Task: estimate the HSE06 result for ScLuCs2S4 [R-3m].
Answer: elastic constant C33 100.3 GPa, elastic constant C44 26.74 GPa, polycrystalline Poisson's ratio ν (Hill average) 0.242, speed of sound (longitudinal, polycrystalline) 4.271 km/s, transverse acoustic velocity v_T in polycrystalline form 2.491 km/s and Debye temperature from elastic wave velocities 274.4 K

Task: estimate the LDA result for La2Sb2Te3 [R-3m].
Answer: elastic constant C33 61.41 GPa, elastic constant C44 12.66 GPa, polycrystalline Poisson's ratio ν (Hill average) 0.336, speed of sound (longitudinal, polycrystalline) 2.712 km/s, transverse acoustic velocity v_T in polycrystalline form 1.347 km/s and Debye temperature from elastic wave velocities 142.5 K